DFT results

compound & case & method & remark & activation barrier (from the adsorbed state) [eV] & transition-state energy (relative to the separated reactants) [eV] & reverse barrier [eV] & overall barrier (largest rise from any state to a later one) [eV] \\
\hline
OH-terminated SiO2(101) (α-cristobalite, single silanols, 4.9 OH nm⁻²) & etch step (*O)2(*S)SiF + H(g) → (*O)2SiHF + *S• (H• breaking the Si-S back bond, from the Si side; S in place of one of the site's O neighbours), 1.63 nm² slab model & HSE06-D3(BJ)//r2SCAN+rVV10 with a ωB97M-V cluster correction & r2SCAN+rVV10 missed its lab check on barriers; a lower path may exist; semilocal DFT tends to lower or remove radicals' barriers & 0.49 & 0.51 & 0.17 & 0.51 \\